First-principles data

At the DFT-r2SCAN level, Ga substituting for Pt at the (111) coherent twin boundary in Pt (Fm-3m, no. 225) (remark: this method missed its lab check) shows a change in the fault energy per 1% of sites (estimated for a dilute random solution) of -1.2 mJ/m².

At the r²SCAN (VASP) level, Cd substituting for Ag at the (111) coherent twin boundary in Ag (Fm-3m, no. 225) (remark: this method missed its lab check) shows a change in the fault energy per 1% of sites (estimated for a dilute random solution) of -0.5 mJ/m².